Simulation summary

| Crystal | Space group | Case | Theory | Result |
|---|---|---|---|---|
| Cs2SiH6 | P-3m1 | - | HISS+SOC | calculated smallest valence-to-conduction band gap at the same k-point 3.764 eV; mh* (harmonic average over directions) 1.503 mₑ |
| Zn₃Se₂Te | Cc, monoclinic | - | HSE12 | calculated smallest valence-to-conduction band gap at the same k-point 2.467 eV; mh* (harmonic average over directions) 0.347 mₑ |
| Mg2CdS2Se | Cmc21 | - | r2SCAN | calculated smallest valence-to-conduction band gap at the same k-point 2.950 eV |
| TaBa₂RbO₅(1 0 0) surface | Immm, orthorhombic | film 8.1 angstroms in thickness | HSE12 | calculated smallest valence-to-conduction band gap at the same k-point 3.800 eV |
| Hf₂N₂O(0 1 0) surface | P2₁/m, monoclinic | film 6.8 angstroms in thickness | LDA | calculated smallest valence-to-conduction band gap at the same k-point 1.813 eV |
| AgCdInSe3 | Cm | (010) surface, 6.4 Å film | HSE12s | calculated smallest valence-to-conduction band gap at the same k-point 2.037 eV |
| ordered Mg₀.₅Zn₀.₅Se(1 1 0) surface | I4̄2d, tetragonal | film 6.2 angstroms in thickness | HSE06 | calculated smallest valence-to-conduction band gap at the same k-point 3.327 eV |
| PbK₂SeTe(0 1 0) surface | P2₁/m, monoclinic | film 11.3 angstroms in thickness | HSEsol | calculated smallest valence-to-conduction band gap at the same k-point 1.909 eV |